{"formula": "tetragonal LaRuGe", "sg": "P4/nmm", "xc": "r2SCAN", "formation energy [eV/atom]": -0.7}
{"formula": "orthorhombic FeNi2Te", "sg": "Cmcm", "xc": "r2SCAN", "formation energy [eV/atom]": -0.1}
{"formula": "BiVO5", "sg": "C2/c", "xc": "r2SCAN", "formation energy [eV/atom]": -1.6}
{"formula": "rhombohedral Tl3CaHgTa3O14", "sg": "R-3m", "xc": "r2SCAN+rVV10", "formation energy [eV/atom]": -2.2}
{"formula": "Sr4RuO6", "sg": "R-3c", "xc": "r2SCANh", "formation energy [eV/atom]": -2.6}
{"formula": "monoclinic NaTaWO6", "sg": "C2/c", "xc": "HSE06", "formation energy [eV/atom]": -2.5}
{"formula": "hexagonal KSc15B24", "sg": "P-62m", "xc": "r2SCAN+rVV10", "formation energy [eV/atom]": -0.8}
{"formula": "tetragonal ZrOSe", "sg": "P4/nmm", "xc": "r2SCAN", "formation energy [eV/atom]": -2.6}
{"formula": "SrPd7ClF15", "sg": "R3", "xc": "r2SCAN0", "formation energy [eV/atom]": -1.9}
{"formula": "orthorhombic NbSbO4", "sg": "Pna2_1", "xc": "r2SCAN", "formation energy [eV/atom]": -2.3}
{"formula": "tetragonal Li2ScGe2", "sg": "I4/mmm", "xc": "r2SCAN", "formation energy [eV/atom]": -0.5}
{"formula": "hexagonal LiBa2BiTe", "sg": "P6_3/mmc", "xc": "r2SCAN+rVV10", "formation energy [eV/atom]": -1.5}
{"formula": "tetragonal KAg2SbS4", "sg": "I-42m", "xc": "r2SCAN+rVV10", "formation energy [eV/atom]": -0.5}
{"formula": "rhombohedral Ti3H", "sg": "R-3m", "xc": "r2SCAN", "formation energy [eV/atom]": -0.2}
{"formula": "hexagonal BeCo3Al8O16", "sg": "P6_3mc", "xc": "r2SCAN+U", "formation energy [eV/atom]": -2.9}
{"formula": "monoclinic LiLa2LuSi2O8F2", "sg": "P2_1", "xc": "r2SCAN", "formation energy [eV/atom]": -3.5}
{"formula": "monoclinic IrWO6", "sg": "P2_1/c", "xc": "r2SCAN", "formation energy [eV/atom]": -1.4}
{"formula": "orthorhombic KTiON", "sg": "Pca2_1", "xc": "r2SCANh", "formation energy [eV/atom]": -2.0}
{"formula": "hexagonal YFe3Si2", "sg": "P6/mmm", "xc": "r2SCAN", "formation energy [eV/atom]": -0.5}
{"formula": "monoclinic Cs2ZnTe2", "sg": "C2/m", "xc": "r2SCAN+rVV10", "formation energy [eV/atom]": -1.0}
{"formula": "trigonal yttrium oxyselenide (Y2O2Se)", "sg": "P-3m1", "xc": "r2SCAN+rVV10", "formation energy [eV/atom]": -3.5}
{"formula": "Ca27SnC27Se8", "sg": "P-6m2", "xc": "B3LYP", "formation energy [eV/atom]": -0.7}
{"formula": "cubic Hf2Zr3Nb3N8", "sg": "Im-3m", "xc": "r2SCAN", "formation energy [eV/atom]": -1.6}
{"formula": "monoclinic Ni31MnO32", "sg": "P2/m", "xc": "r2SCAN+U", "formation energy [eV/atom]": -1.3}